Simulation summary

gaseous Se(OH)(OMe), name: hydroxo(methoxo)selenium by G0W0@ωB97X-D3(BJ)//ωB97X-D3(BJ) (remark: not checked against measurements) -> BE of occupied level 9 (levels counted from the highest, degeneracies grouped) 21.4 eV, BE of occupied level 10 (levels counted from the highest, degeneracies grouped) 23.3 eV, BE of occupied level 11 (levels counted from the highest, degeneracies grouped) 31.2 eV, BE of occupied level 12 (levels counted from the highest, degeneracies grouped) 32.1 eV
gaseous GeH(CF3), name: hydrido(trifluoromethyl)germanium by G0W0@ωB97X-D3(BJ)//ωB97X-D3(BJ) (remark: not checked against measurements) -> BE of occupied level 9 (levels counted from the highest, degeneracies grouped) 23.1 eV, BE of occupied level 10 (levels counted from the highest, degeneracies grouped) 37.7 eV, BE of occupied level 11 (levels counted from the highest, degeneracies grouped) 40.1 eV
gaseous SOF4, name: thionyl tetrafluoride by G0W0@ωB97X-D3(BJ)//ωB97X-D3(BJ) (remark: not checked against measurements) -> BE of occupied level 9 (levels counted from the highest, degeneracies grouped) 20.3 eV, BE of occupied level 10 (levels counted from the highest, degeneracies grouped) 21.9 eV, BE of occupied level 11 (levels counted from the highest, degeneracies grouped) 22.4 eV, BE of occupied level 12 (levels counted from the highest, degeneracies grouped) 25.6 eV, BE of occupied level 13 (levels counted from the highest, degeneracies grouped) 34.5 eV, BE of occupied level 14 (levels counted from the highest, degeneracies grouped) 38.4 eV